First-principles data

When KLaO₆Ti₂ in C2/m is calculated with HSE06, the lattice parameter along the a axis is 11.37 Å, the b lattice parameter is 5.410 Å, the unit cell dimension c is 5.885 Å, the ρ_calc is 3.652 g/cm³, the average distance from each atom to its closest neighbor is 1.975 Å and the conventional unit-cell parameter β is 111.8 deg. We ran r2SCAN on Zn4SeS2Te in Cm (remark: doubtful) and found that its static relative permittivity is 9.5. When ordered Ge₀.₂₅Si₀.₇₅ in I-42d (under uniaxial strain of -1.5% in the [100] direction) is calculated with PBEsol, the lowest q = 0 optical phonon frequency ν_opt (minus sign if imaginary) is 106.1 cm⁻¹. We ran PBEsol on AlPd₂Ta in P4/mmm (+2% (001) biaxial strain) and found that its lowest q = 0 optical phonon frequency ν_opt (minus sign if imaginary) is 117.6 cm⁻¹. We ran r2SCAN on Co₃GaIn₂Sc₆ in Cmmm and found that its density of states N(E) averaged over approximately EF ± 0.4 eV is 0.423 states/eV per atom, its spin polarisation near the Fermi level is 11.73 % and its maximum site-projected spin moment is 1.558 Bohr magnetons. When La2CuAsS5 in Ima2 is calculated with HSE06, the calculated Eg (direct) is 2.456 eV. When AuInPd₂ in P4/mmm is calculated with MS0, the heat of formation is -0.48 eV atom⁻¹. When Sr3GeO in Pm-3m (on the lattice of Ca3GeO) is calculated with PBEsol (remark: without LO-TO splitting), the maximum zone-center phonon frequency (no LO-TO splitting) is 408 cm⁻¹. We ran r²SCAN+SOC on Ag₄ScY in C2/m (+1.5% (010) biaxial strain) and found that its volume is 20.1 Å³ per atom. When BaNaO₆ScW in F-43m is calculated with vdW-DF2, the heat of formation is -3.08 eV atom⁻¹. When CrIrO₄ in Cmmm is calculated with rMS-RPBEl, the density of states N(E) averaged over approximately EF ± 0.4 eV is 0.348 states/eV per atom, the spin polarisation near the Fermi level is 13.83 % and the maximum site-projected spin moment is 2.393 Bohr magnetons. We ran r²SCAN+SOC on CGeSi₈ in R3m and found that its volume is 18.4 Å³ per atom. We ran r²SCAN+rVV10 on Ge₂MoO₆Si in R3 and found that its spin polarisation near the Fermi level is 99.98 % and its maximum site-projected spin moment is 1.258 Bohr magnetons. We ran PBEsol on AgAuHf₈Rh₂ in I4/mmm and found that its lowest q = 0 optical phonon frequency ν_opt (minus sign if imaginary) is 58.64 cm⁻¹. When CaO₂SSn in P4mm is calculated with MACE-MPA-0 (machine-learned potential), the lowest q = 0 optical phonon frequency ν_opt (minus sign if imaginary) is 115.6 cm⁻¹. We ran optB88-vdW+U on CaO₂Zn in P4/mmm and found that its volume is 12.2 Å³ per atom. We ran LAK on Ta2CrCu in Fm-3m and found that its density of states N(E) averaged over approximately EF ± 0.2 eV is 0.775 states/eV per atom and its mean Fermi speed is 2.815 10⁵ m/s. When AlBGa₃P₅ in R3m (under uniaxial strain of -0.75% in the [11-20] direction) is calculated with PET-MAD-S 1.6+D3(BJ) (machine-learned potential), the strain energy per atom is 0.491 meV atom⁻¹ and the uniaxial normal stress (compression negative) is -1.138 GPa. We ran PBEsol on Rb4HClBr2 in P2/m and found that its lowest q = 0 optical phonon frequency ν_opt (minus sign if imaginary) is 34.86 cm⁻¹, its relative permittivity εr (electronic contribution, averaged over directions) is 2.615 and its static refractive index n(0) averaged over directions is 1.617. We ran r²SCAN+D3(BJ)-ATM on GaH₄Rb in F-43m and found that its static relative permittivity is 5.1. When ordered WNbGe₁.₅Si₂.₅ in P4mm is calculated with optB88-vdW, the heat of formation is -0.08 eV atom⁻¹. We ran HSE06 on KLa2NbO6 in C2/m (-1.5% biaxial strain in the (010) plane) and found that its lowest q = 0 optical phonon frequency ν_opt (minus sign if imaginary) is 96.25 cm⁻¹. When In3Al2Sb3As2 in R3m (at 1.5 GPa) is calculated with LDA, the volume is 28.3 Å³ per atom. We ran PET-MAD-S 1.6 (machine-learned potential) on BaAs3 in C2/m and found that its lowest q = 0 optical phonon frequency ν_opt (minus sign if imaginary) is 49.36 cm⁻¹.